| Formula | Space group | Case | Theory | Result |
|---|---|---|---|---|
| Cu16B15AsSe16S16 | P1 | - | r²SCANh | calculated band gap 1.45 eV |
| Li6Cu4MgZn4Si5S20 | No. 82 | - | DFT-HSE06 | calculated band gap 3.59 eV |
| RaSiN2 | Cmce | (010) surface | r²SCAN+rVV10 | semilocal electron affinity -1.71 eV; semilocal ionisation energy 1.56 eV |
| Ta2FeAl3 | No. 166 | - | DFT-r2SCAN | density 9.28 g/cm³; energy above competing phases -42 meV/atom; cohesive energy 5.58 eV/atom; states at Fermi level 0.45 per eV per atom |
| Na3C2As | No. 166 | - | DFT-r2SCAN | bulk modulus 43 GPa |
| Pb2Sc5Zr2N6 | No. 139 | - | r²SCAN+rVV10 | density 6.54 g/cm³; energy above competing phases 161 meV/atom; cohesive energy 6.23 eV/atom; states at Fermi level 0.22 per eV per atom |
| Mg2CdTe3 | No. 36 | Li substitutional on Mg | r²SCAN+rVV10, against HSE06's band edges | dopant acceptor level above the valence-band top 0.49 eV; defect's deepest level, from the nearer band edge 0.49 eV |
| Sr2BiO4 | No. 55 | - | r²SCAN+rVV10 | volume 16.0 Å³ per atom |